L12 PdPt3, (111) surface plane, 4.6 Å thin film | PBE (remark: doubtful) | average DOS within approximately ±0.2 eV of the Fermi level 2.092 states/eV per atom
Si2CGe [P63mc] | PBE | average DOS within approximately ±0.4 eV of the Fermi level 0.197 states/eV per atom
SrMgSeTe [R3m, no. 160], (11-20) surface plane, 6.5 Å thin film | HSE06 | calculated electronic band gap 2.52 eV
Fe3Co2, (0001) slab, ~8 Å thick ({111} of the parent cubic lattice), outermost Co replaced by Pd | PBE | vacuum work function 4.41 eV
Li4Zn4AsP3 [P-43m] | HSE06 | calculated electronic band gap 1.65 eV
CSi11 [Pmm2, no. 25] | GFN1-xTB (tight binding) | cell volume per atom 19.9 Å³/atom
HfGeO4 [Cmmm], (100) surface, 6.5 Å film | MACE-MPA-0+D3(BJ) (machine-learned potential) | E_surf 0.83 J/m2
GeBiSbTe4 [R3m, no. 160], Va_Te (q = 0) center (next to 3 Ge and 3 Sb), 28-atom supercell, elemental reference states | LDA (remark: doubtful: it includes the strain energy of another functional's geometry) | defect formation enthalpy ΔH_f 2.01 eV
ordered Sn0.25Si0.75 [Fmm2, no. 42], (100) surface plane, 8.1 Å film with H-terminated surfaces | HSE06@PBE | conduction band minimum below the vacuum level 3.29 eV
ordered Ba0.5Sr0.5NbO3 [P4/mmm, no. 123] | PBE | average DOS within approximately ±0.4 eV of the Fermi level 0.232 states/eV per atom
LaY2TaO7 [Cmcm, no. 63] | PBEsol | formation energy per atom -3.53 eV/atom
WO3 [Cmcm], neutral H interstitial, 32-atom cell | MS2 | total magnetic moment per cell 1 Bohr magnetons | largest single-site spin moment (m_max) 0.387 Bohr magnetons
ordered Zn1.5Cd0.5SnO4 [Pm, no. 6], O_i (q = 0) center, 28-atom supercell, elemental reference states | rev-vdW-DF2 (remark: doubtful: it includes the strain energy of another functional's geometry) | defect formation enthalpy ΔH_f 1.33 eV
ordered Hf0.5Zr0.5O2 [Pmmn, no. 59], (100) surface plane, 5.4 Å thin film | r2SCAN (remark: doubtful: it includes the strain energy of another functional's geometry) | E_surf 1.95 J/m2
ordered SrHf0.5Ti0.5O3 [I4/m, no. 87] | PBEsol (remark: doubtful) | min. optical phonon freq. at Γ (imag. as negative) -29.79 1/cm
ordered MoS0.75Te1.25, As_Te center (site 2 of 5) in a sheet, doped with 20% arsenic | PBEsol | average DOS within approximately ±0.4 eV of the Fermi level 0.441 states/eV per atom